Simulation summary

With DFT-PBEsol, we obtain for a (001)-oriented film of Sr2FeO4 (ca. 12 Å thick, in the ordered crystal's own setting) (remark: doubtful) a density of states N(E) averaged over approximately E_F ± 0.2 eV of 0.262 states/eV per atom and a spin polarization near the Fermi level of -45.53 %. Calculations on a (100)-oriented surface of orthorhombic ZrNiSi2 [Pmn21] (7.7-Å-thick slab) with DFT-PBE yield a density of states N(E) averaged over approximately E_F ± 0.2 eV of 0.338 states/eV per atom. With rev-vdW-DF2, we obtain for a (110)-oriented surface of rock salt TiN [Fm-3m] (7.4-Å-thick slab) a density of states N(E) averaged over approximately E_F ± 0.2 eV of 0.535 states/eV per atom. With DFT-r2SCAN, we obtain for a (11-20)-oriented surface of trigonal InAuNiSn [P3m1] (8.3-Å-thick slab) a density of states N(E) averaged over approximately E_F ± 0.2 eV of 0.538 states/eV per atom. Calculations on L10 TiGa with SCAN yield a density of states N(E) averaged over approximately E_F ± 0.2 eV of 0.587 states/eV per atom and a mean magnitude of the group velocity on the Fermi surface of 4.943 10⁵ m/s. Calculations on a (010)-oriented film of CrMnAs2 (ca. 12 Å thick, in the ordered crystal's own setting, outermost Cr sites occupied by Mo) with DFT-r2SCAN yield a density of states N(E) averaged over approximately E_F ± 0.2 eV of 0.597 states/eV per atom, a spin polarization near the Fermi level of -17.61 % and a maximum site-projected spin moment of 2.678 Bohr magnetons. Calculations on a (111)-oriented film of Rh (ca. 11 Å thick) with PW91 yield a density of states N(E) averaged over approximately E_F ± 0.2 eV of 1.524 states/eV per atom. Calculations on CoNi2O3 [P-3m1] with DFT-PBEsol yield a density of states N(E) averaged over approximately E_F ± 0.2 eV of 1.100 states/eV per atom, a spin polarization near the Fermi level of -38.05 % and a maximum site-projected spin moment of 2.239 Bohr magnetons. With rev-vdW-DF2, we obtain for a (10-10)-oriented surface of hexagonal AuZn [P63/mmc] (13.6-Å-thick slab) a density of states N(E) averaged over approximately E_F ± 0.2 eV of 0.280 states/eV per atom. With DFT-PBEsol, we obtain for a (110)-oriented surface of CsCl-type RuAl (8.4-Å-thick slab) a density of states N(E) averaged over approximately E_F ± 0.2 eV of 0.862 states/eV per atom. With DFT-PBEsol, we obtain for a (100)-oriented surface of MnP-type VS (11.7-Å-thick slab) a density of states N(E) averaged over approximately E_F ± 0.2 eV of 0.864 states/eV per atom. Calculations on a (11-20)-oriented surface of trigonal LaAl2Ge2 [P-3m1] (6.5-Å-thick slab) with PW91+SOC yield a density of states N(E) averaged over approximately E_F ± 0.2 eV of 0.330 states/eV per atom. Calculations on orthorhombic TaNbCTe [Imm2] with DFT-PBE (remark: doubtful) yield a density of states N(E) averaged over approximately E_F ± 0.2 eV of 0.255 states/eV per atom. With rev-vdW-DF2, we obtain for monoclinic GeTe3S [Cm] a density of states N(E) averaged over approximately E_F ± 0.2 eV of 0.285 states/eV per atom. With DFT-PBE, we obtain for a (110)-oriented film of AuCu (approx. thickness 10 Å, Ir instead of the outermost Au) (remark: doubtful) a density of states N(E) averaged over approximately E_F ± 0.2 eV of 0.845 states/eV per atom. Calculations on a sheet of CoTe2 [P-3m1] (1 layer) with DFT-r2SCAN yield a density of states N(E) averaged over approximately E_F ± 0.2 eV of 0.511 states/eV per atom. Calculations on a (101)-oriented surface of tetragonal Co2B [I4/mcm] (6.5-Å-thick slab) with DFT (LDA) yield a density of states N(E) averaged over approximately E_F ± 0.2 eV of 1.315 states/eV per atom, a spin polarization near the Fermi level of -59.16 % and a maximum site-projected spin moment of 1.186 Bohr magnetons. With DFT-PBE, we obtain for a (11-20)-oriented surface of hexagonal BaSi2 [P6/mmm] (10.2-Å-thick slab) a density of states N(E) averaged over approximately E_F ± 0.2 eV of 0.321 states/eV per atom. Calculations on a (110)-oriented surface of tetragonal ZrTaC2 [P4/mmm] (9.2-Å-thick slab) with DFT-PBEsol yield a density of states N(E) averaged over approximately E_F ± 0.2 eV of 0.227 states/eV per atom. Calculations on a (100)-oriented surface of monoclinic PtCu6 [C2/m] (4.3-Å-thick slab) with DFT-PBE yield a density of states N(E) averaged over approximately E_F ± 0.2 eV of 0.390 states/eV per atom. Calculations on a (11-20)-oriented surface of trigonal TaSi3C4 [P3m1] (4.7-Å-thick slab) with DFT-r2SCAN yield a density of states N(E) averaged over approximately E_F ± 0.2 eV of 0.111 states/eV per atom. With DFT-PBEsol, we obtain for a (010)-oriented surface of orthorhombic Ni2GeSi [Pmc21] (5.7-Å-thick slab) a density of states N(E) averaged over approximately E_F ± 0.2 eV of 0.656 states/eV per atom. With DFT-r2SCAN, we obtain for a (11-20)-oriented surface of rhombohedral YTaC2 [R-3m] (4.9-Å-thick slab) a density of states N(E) averaged over approximately E_F ± 0.2 eV of 0.504 states/eV per atom. Calculations on a (11-20)-oriented surface of trigonal Mo2C [P-3m1] (4.6-Å-thick slab) with DFT-PBE yield a density of states N(E) averaged over approximately E_F ± 0.2 eV of 0.958 states/eV per atom.